DFT results

| Crystal | Symmetry | System | Theory | Remark | Calculated band-gap energy [eV] | experimental value |
|---|---|---|---|---|---|---|
| HfV$_2$InC | P4/mmm, tetragonal | - | vdW-DF2 | - | 0.00 | - |
| VNb$_3$C$_2$N$_2$ | P4/mmm, tetragonal | - | HSE06 | - | 0.00 | - |
| InAl$_2$SbAs$_2$ | Immm, orthorhombic | - | HISS+SOC | - | 0.00 | - |
| CuAgHgSiTe$_4$ | I-4, tetragonal | - | HSE12 | - | 1.00 | - |
| MoB$_2$ | P6$_3$/mmc, hexagonal | - | HSE06 | - | 0.00 | MoB2 (phase not stated): band gap = 0 eV (a metal, no gap) |
| ZrSeTe | P-3m1 | - | HSE06+D3(BJ) | - | 0.00 | - |
| RhPd | P3m1, trigonal | - | PBEsol | - | 0.00 | - |
| CdSiF6 | R-3 | +2% biaxial strain in the (10-10) plane | GLLB-SC | - | 9.15 | - |
| ordered Ge$_{0.75}$Si$_{0.25}$ | P-3m1, trigonal | - | N12-SX | - | 0.94 | - |
| hexagonal RhB | - | - | sX-LDA | - | 0.00 | - |
| V$_3$Zn$_6$Al$_2$Ga | C2/m, monoclinic | - | HSE06 | - | 0.00 | - |
| SnCdSeTe | Pm, monoclinic | on the lattice of SnZnSeTe | HISS | doubtful | 0.57 | - |
| ScRhZn$_2$Cd$_2$ | Imm2, orthorhombic | - | AM05 | - | 0.19 | - |
| TiAu$_5$ | P-62m, hexagonal | on the lattice of ScAu5 | OFR2 | - | 0.00 | - |
| Ta$_2$V$_4$CN$_2$ | C2, monoclinic | on the lattice of Ta2Nb4CN2 | HSE12s | - | 0.00 | - |
| BaSc$_2$Ag$_3$ | P4/mmm, tetragonal | on the lattice of BaY2Ag3 | vdW-DF2 | - | 0.00 | - |
| YTiIrZn | F-43m, cubic | - | PBEsol+DMFT | - | 0.00 | - |
| AlGa | R-3m | on the lattice of MgGa | LDA | - | 0.00 | - |
| ordered AlP$_{0.5}$Sb$_{0.5}$ | R3m, rhombohedral | -4.5% biaxial strain in the (10-10) plane | HSE06 | - | 0.47 | - |
| YAgS$_2$ | P2/m, monoclinic | - | TASK | - | 3.00 | - |
| ordered Mg$_{0.4}$Zn$_{0.6}$O | I-4m2, tetragonal | at 1.5 GPa | PBEsol | - | 1.35 | Mg0.4Zn0.6O (alloy, wurtzite, P63mc): optical gap = 4.35 eV (film, 298 K, direct-gap plot, excitonic edge, barrier layer, optical transmittance) |
| WPtCd | P4/nmm, tetragonal | +3% biaxial strain in the (001) plane, other dimensions held | LDA (VWN) | - | 0.00 | - |
| W$_3$N | P6$_3$22, hexagonal | - | HSE06 | - | 0.00 | - |
| Mn$_2$OsC$_6$As$_6$ | P-31m, trigonal | - | r2SCAN | - | 0.00 | - |